Computed values

a-SiO2, 2.1 –OSiMe3 + 2.1 –OH per nm², recoil ejection of H from the surface, 1.45 nm² slab at 0 K, H launched along the outward normal from 3.80 Å below the top atom, 1 bond to substrate O
functional: r2SCAN molecular dynamics
remark: not checked against measurements; a learned potential made the glass
outward E_kin of H after escape (estimate for 8.55 eV recoil): 1.15 eV
outward E_kin of H after escape (estimate for 9.041 eV recoil): 2.19 eV
outward E_kin of H after escape (estimate for 10.11 eV recoil): 3.68 eV

Ge(100)(2×1) with every dimer capped by SH on one atom and H on the other, the SH groups all on the same side of the row, recoil ejection of H from the surface, hydrogen at the very top of the slab, attached through 1 H–S bond, recoiling perpendicularly outward, 0 K, 1.28 nm² cell
functional: r2SCAN molecular dynamics
remark: not checked against measurements
outward E_kin of H after escape (estimate for 4.562 eV recoil): 0.18 eV
outward E_kin of H after escape (estimate for 5.473 eV recoil): 1.25 eV